Computed values

Within transition-state theory on RPBE//r²SCAN+rVV10, the etch step (*O)3Si(OH) + H2O(g) → (*O)2Si(OH)2 + *OH (H2O breaking the Si-O back bond, with a neighbouring group of the surface as the proton's relay) on α-quartz SiO2(10-10) with 7.6 × 10¹⁴ vicinal silanols cm⁻² (1.31 nm² surface cell) (remark: r2SCAN+rVV10 missed its lab check on barriers) is found to have a log10 of the rate of crossing the barrier in s⁻¹ (from the gas at 1 Torr, per free site, 25 °C) of -43.9, a log10 of the rate of crossing the barrier in s⁻¹ (from the gas at 1 Torr, per free site, 250 °C) of -24.6, a log10 of the rate of crossing the barrier in s⁻¹ (from the gas at 1 Torr, per free site, 600 °C) of -14.3, a log10 of the rate constant of crossing the barrier in s⁻¹ (from the adsorbed state, 25 °C) of -36.5 and a log10 of the rate constant of crossing the barrier in s⁻¹ (from the adsorbed state, 250 °C) of -15.9. The reaction GeCl2(g) + Cl* → GeCl3* (insertion in a surface bond) at a surface Ge atom on Cl-covered Ge(111) (1.25 nm² cell) was studied in transition-state theory on HSE06-D3(BJ)//r²SCAN+rVV10 with a CCSD(T) cluster correction (remark: not checked against measurements), where its log10 of the rate of crossing the barrier in s⁻¹ (from the gas at 1 Torr, per free site, 300 °C) equals -7.3, its log10 of the rate of crossing the barrier in s⁻¹ (from the gas at 1 Torr, per free site, 400 °C) equals -6.1, its log10 of the rate of crossing the barrier in s⁻¹ (from the gas at 1 Torr, per free site, 500 °C) equals -5.2, its log10 of the rate constant of crossing the barrier in s⁻¹ (from the adsorbed state, 300 °C) equals 0.8, its log10 of the rate constant of crossing the barrier in s⁻¹ (from the adsorbed state, 400 °C) equals 2.4 and its log10 of the rate constant of crossing the barrier in s⁻¹ (from the adsorbed state, 500 °C) equals 3.5. Within transition-state theory on HSE06-D3(BJ)//r²SCAN+rVV10 with a ωB97M-V cluster correction, the reaction GeH3SiH3(g) → GeH2SiH3* + H* (dissociative adsorption) at the two atoms of one dimer (bare Si and bare Si) on otherwise chlorine-terminated Si(001)-2×1 surface (2.36 nm² supercell) (remark: r2SCAN+rVV10 missed its lab check on barriers) is found to have a log10 of the rate of crossing the barrier in s⁻¹ (from the gas at 1 Torr, per free site, 400 °C) of 4.4, a log10 of the rate of crossing the barrier in s⁻¹ (from the gas at 1 Torr, per free site, 600 °C) of 3.8, a log10 of the rate of crossing the barrier in s⁻¹ (from the gas at 1 Torr, per free site, 800 °C) of 3.4, a log10 of the rate of crossing the barrier in s⁻¹ (from the gas at 1 Torr, per free site, 1000 °C) of 3.2, a log10 of the rate constant of crossing the barrier in s⁻¹ (from the adsorbed state, 400 °C) of 9.7 and a log10 of the rate constant of crossing the barrier in s⁻¹ (from the adsorbed state, 600 °C) of 10.3. Within transition-state theory on HSE06-D3(BJ)//r²SCAN+rVV10, the reaction O-H* + InMe3 → O-InMe2* + CH4 (first ligand exchange) on hydroxylated α-Al2O3(0001) slab carrying 5.1 terminal OH and 5.1 bridging OH groups per square nanometre (1.37 nm² supercell) (remark: r2SCAN+rVV10 missed its lab check on barriers) is found to have a log10 of the rate of crossing the barrier in s⁻¹ (from the gas at 1 Torr, per free site, 100 °C) of 4.2, a log10 of the rate of crossing the barrier in s⁻¹ (from the gas at 1 Torr, per free site, 200 °C) of 3.2, a log10 of the rate of crossing the barrier in s⁻¹ (from the gas at 1 Torr, per free site, 300 °C) of 2.6, a log10 of the rate of crossing the barrier in s⁻¹ (from the gas at 1 Torr, per free site, 400 °C) of 2.2, a log10 of the rate constant of crossing the barrier in s⁻¹ (from the adsorbed state, 100 °C) of 5.7 and a log10 of the rate constant of crossing the barrier in s⁻¹ (from the adsorbed state, 200 °C) of 7.2. The etch step (*C)2CH2 + H(g) → (*C)CH3 + *C• (H• breaking the C-C back bond; once the site has reacted with 1 H2) on H-terminated diamond(100)-(2×1) with one H per dimer atom (1.01 nm² surface cell) was studied in transition-state theory on r²SCAN+rVV10 (remark: this method missed its lab check on barriers; semilocal DFT tends to lower or remove radicals' barriers), where its log10 of the rate of crossing the barrier in s⁻¹ (from the gas at 1 Torr, per free site, 25 °C) equals -17.7, its log10 of the rate of crossing the barrier in s⁻¹ (from the gas at 1 Torr, per free site, 250 °C) equals -7.9 and its log10 of the rate of crossing the barrier in s⁻¹ (from the gas at 1 Torr, per free site, 600 °C) equals -2.8. The reaction O-H* + ZnEt2 → O-ZnEt* + C2H6 (first ligand exchange) on amorphous HfO2 with an areal OH density of 6.7 groups/nm² (1.19 nm² surface cell) was studied in transition-state theory on ωB97M-V//r²SCAN+rVV10 (remark: r2SCAN+rVV10 missed its lab check on barriers; one patch of a glass that a learned potential made), where its log10 of the rate of crossing the barrier in s⁻¹ (from the gas at 1 Torr, per free site, 200 °C) equals 3.1, its log10 of the rate of crossing the barrier in s⁻¹ (from the gas at 1 Torr, per free site, 300 °C) equals 2.6, its log10 of the rate of crossing the barrier in s⁻¹ (from the gas at 1 Torr, per free site, 400 °C) equals 2.2, its log10 of the rate constant of crossing the barrier in s⁻¹ (from the adsorbed state, 100 °C) equals 2.7, its log10 of the rate constant of crossing the barrier in s⁻¹ (from the adsorbed state, 200 °C) equals 4.8 and its log10 of the rate constant of crossing the barrier in s⁻¹ (from the adsorbed state, 300 °C) equals 6.1. Within transition-state theory on HSE06-D3(BJ)//r²SCAN+rVV10, the etch step (*N)2SiF2 + CHF3(g) → (*N)SiF3 + *N(CHF2) (CHF3 breaking the Si-N back bond; once the site has reacted with 1 HF; the site also has a dative bond to *NH2) on β-Si3N4(0001) surface with 6.0 NH2 groups and 6.0 NH groups per nm² (1.50 nm² surface cell) (remark: r2SCAN+rVV10 missed its lab check on barriers) is found to have a log10 of the rate of crossing the barrier in s⁻¹ (from the gas at 1 Torr, per free site, 25 °C) of -51.9, a log10 of the rate of crossing the barrier in s⁻¹ (from the gas at 1 Torr, per free site, 250 °C) of -29.3, a log10 of the rate of crossing the barrier in s⁻¹ (from the gas at 1 Torr, per free site, 600 °C) of -17.0, a log10 of the rate constant of crossing the barrier in s⁻¹ (from the adsorbed state, 25 °C) of -47.9, a log10 of the rate constant of crossing the barrier in s⁻¹ (from the adsorbed state, 250 °C) of -22.6 and a log10 of the rate constant of crossing the barrier in s⁻¹ (from the adsorbed state, 600 °C) of -9.2.